Simulation summary

Ru migration by the vacancy mechanism in Mo3Si (Pm-3n) (on Mo's site, paired with a vacancy of Mo) was studied in RPBE on r²SCAN geometries (remark: not checked against measurements; an upper bound; activation energies built on it missed their lab check), where its energy barrier for migration parallel to [010] equals 2.77 eV, its upper bound on the barrier to 3D long-range migration, Em equals 2.80 eV and its energy of the highest solute–vacancy exchange transition state above the lowest-energy solute–vacancy pair equals 2.19 eV.
Within RPBE on r²SCAN geometries, tin diffusion via vacancies in cubic columbium carbide (No. 225) (substitutional on the Nb site, paired with V_Nb) (remark: not checked against measurements; the ideal crystal is unstable in this method; an upper bound; activation energies built on it missed their lab check) is found to have a migration barrier in all three dimensions of 4.57 eV and an energy of the highest solute–vacancy exchange transition state above the lowest-energy solute–vacancy pair of 1.67 eV.
Within optB86b-vdW on r²SCAN geometries, cadmium diffusion via vacancies in cubic titanium(III) nitride (No. 225) (substitutional on the Ti site, paired with V_Ti) (remark: not checked against measurements; activation energies built on it missed their lab check) is found to have a migration barrier in all three dimensions of 3.56 eV and an energy of the highest solute–vacancy exchange transition state above the lowest-energy solute–vacancy pair of 1.19 eV.
Within PBEsol, C migration by the vacancy mechanism in wurtzite BeO (P63mc) (path: the lowest for long-range travel within one plane, on O's site, paired with a vacancy of O, charge -2) (remark: not checked against measurements) is found to have a barrier height for migration of 4.93 eV.
Scandium diffusion via vacancies in trigonal Ni2Al3 (No. 164) (begun from Sc on an Ni site and an Ni vacancy, lowest pair configuration with Sc relocated to an Al site) was studied in RPBE on r²SCAN geometries (remark: not checked against measurements; an upper bound; activation energies built on it missed their lab check), where its migration barrier within the (001) plane equals 2.24 eV, its upper bound on the barrier to 3D long-range migration, Em equals 2.36 eV and its energy of the highest solute–vacancy exchange transition state above the lowest-energy solute–vacancy pair equals 1.46 eV.
Within RPBE on r²SCAN geometries, Sb migration by the interstitial mechanism in TaB2 (P6/mmm) (remark: not checked against measurements) is found to have a migration barrier within the (001) plane of 1.92 eV, an upper bound on the barrier to 3D long-range migration, Em of 4.59 eV and a solution energy at the highest saddle point, relative to bulk Sb of 15.57 eV.
Sb migration by the vacancy mechanism in ZrN (Fm-3m) (on Zr's site, paired with a vacancy of Zr) was studied in PBEsol on r²SCAN geometries (remark: not checked against measurements; activation energies built on it missed their lab check), where its migration barrier in all three dimensions equals 4.26 eV and its energy of the highest solute–vacancy exchange transition state above the lowest-energy solute–vacancy pair equals 1.79 eV.
Antimony diffusion via vacancies in trigonal tantalum heminitride (No. 162) (substitutional on the Ta site, paired with V_Ta) was studied in r²SCAN (remark: not checked against measurements; activation energies built on it missed their lab check), where its migration barrier within the (001) plane equals 4.38 eV, its upper bound on the barrier to 3D long-range migration, Em equals 4.57 eV and its energy of the highest solute–vacancy exchange transition state above the lowest-energy solute–vacancy pair equals 4.13 eV.